## LTO La2CuO4
r2SCAN+rVV10 results
formation energy: -2.9 eV per atom

## K2Nb3Br9 in C2/m
r2SCAN+rVV10 results
formation energy: -1.3 eV per atom

## Cd16TcSi15N32 in P1
r2SCAN meta-GGA results
formation energy: -0.7 eV per atom

## BaZnAs2O7 in P21/c
r2SCAN meta-GGA results
formation energy: -1.9 eV per atom

## YMn2GeSi in I4mm
r2SCAN meta-GGA results
formation energy: -0.6 eV per atom

## Pr2CuGa3 in P6/mmm
r2SCAN meta-GGA results
formation energy: -0.6 eV per atom

## Zr3AuS in Cmcm
r2SCAN+rVV10 results
formation energy: -1.0 eV per atom

## YP5 in P21/m
r2SCAN meta-GGA results
formation energy: -0.7 eV per atom

## Cu2CdGeSe2S2 in C2
r2SCAN meta-GGA results
formation energy: -0.5 eV per atom

## Sc6O5 in C2/m
r2SCAN meta-GGA results
formation energy: -2.9 eV per atom

## Sr7Mn4GaSb4O24 in P1
HSE06 hybrid DFT results
formation energy: -2.2 eV per atom

## In3Se4 in R-3m
r2SCAN+rVV10 results
formation energy: -0.7 eV per atom

## MgAg6Zn6 in Immm
r2SCAN meta-GGA results
formation energy: -0.1 eV per atom

## M-GdTaO4
r2SCAN meta-GGA results
formation energy: -3.5 eV per atom

## MgSc2O4 in Fd-3m
r2SCAN meta-GGA results
formation energy: -3.6 eV per atom

## OsSbTe in P21/c
r2SCANh results
formation energy: -0.2 eV per atom

## ThPdSi in P63mc
GGA-PBEsol results
formation energy: -1.0 eV per atom

## Ta6Nb3Mo in P21/m
r2SCAN meta-GGA results
formation energy: 0.0 eV per atom

## V2O5 in Cmcm
r2SCAN+U results
formation energy: -2.3 eV per atom
expt.: V2O5 (Pmmn): formation enthalpy -370.6 kcal/mol (298.15 K)

## AgHgVO4 in C2
r2SCAN meta-GGA results
formation energy: -1.4 eV per atom

## Mn5Fe5Si6 in Amm2
r2SCAN meta-GGA results
formation energy: -0.3 eV per atom

## LaRh3Sb2 in C2/m
r2SCAN meta-GGA results
formation energy: -0.8 eV per atom

## CaNiAs2 in Cmcm
r2SCAN meta-GGA results
formation energy: -0.8 eV per atom

## Sr8Y3Cu8InNb4O32 in P1
r2SCAN meta-GGA results
formation energy: -2.5 eV per atom